Within r²SCAN, an O atom (bonded to 2 In, 1 Ga and 1 Zn; 2.74 Å from the defect) at interstitial H (charge -1; as H on metal; nearest metals In at 1.9 Å, In at 1.9 Å, Ga at 2.8 Å, Ga at 2.8 Å and Zn at 3.2 Å) in amorphous InGaZnO4 (remark: not checked against measurements; a learned potential made the glass; usually not the lowest form at this charge; includes a lasting rearrangement of the glass; without the cell's charged background, about 0.2 eV higher per unit of positive charge; with the core hole its sign may differ) is found to have an O 1s XPS binding energy shift (initial-state approximation) referenced to the mean of all O sites in the defect-free film of 0.36 eV and an O 1s binding energy shift without final-state effects, relative to the same atom in the absence of the defect of -0.38 eV.